Computed values

Calculations on a Ga dangling bond (backed by two Sb and one O) near the interface of Al2O3 on Ga-terminated GaSb(001) (0.2 Å into the GaSb from interface 1, the upper cation-terminated (001) face of GaSb against Al2O3, total charge 0, reaction: Ga• + HF → Ga-F + H) with r2SCAN (remark: one path at one site in one model; the released atom ends up bonded, not free; an end point may not be fully relaxed; the path dips below its start; the reactants have a lower arrangement; not checked against measurements) yield an energy of the initial state relative to the neutral dangling bond alone and HF in the gas of -0.17 eV. With HSE06 ΔSCF on r²SCAN+rVV10 geometries, we obtain for an N atom (in C8H24HfN4; bonded to 2 C and Hf; one of 3 alike) of reacted Hf(NMe2)4 (turned into C8H24ClHfN4 (with Cl from the slab, on Si)) on (2×1)-reconstructed Si0.5Ge0.5(100) with each dimer atom capped by a single Cl (adsorbate coverage of 0.82 per nm²) (remark: its lab check passed, but had no case like this; one random arrangement of the alloy; other products may be lower) a core-level N 1s binding energy (from the vacuum level of the adsorbate-free surface, calibrated to one measured line) of 402.80 eV. Calculations on OH⁻-mediated Si–O bond scission in the SiO2 model cluster SiF3-OSiH3 in water (6 additional explicit waters, etchant concentration 1 mol/L, associative mechanism, alternative to the lowest-energy path located) with LC-ωPBE-D3(BJ)/SMD//B3LYP-D4 (remark: this method missed its lab check; rough, as a constrained structure stands in for a saddle) yield a Gibbs energy barrier at 25 °C (largest rise from the reactants or any minimum reached first) of 47.2 kJ/mol. Calculations on a C atom (in C3H7Cl3MoO; bonded to 3 H and C; one of 2 alike) of the adsorbed product of the step O-MoCl4* + iPrOH → O-MoCl3(OiPr)* + HCl (earlier: MoCl5 binds at O-H and loses Cl as HCl) on (101) surface of α-cristobalite SiO2 with a single-silanol density of 4.9 nm⁻² (adsorbate coverage of 0.61 per nm²) with HSE06 ΔSCF on r²SCAN+rVV10 geometries (remark: not checked against measurements; the product may have lower forms) yield a core-level C 1s binding-energy shift (relative to C bonded to 3 H and C in gaseous iPrOH, a mean over 2 such atoms) of -0.20 eV.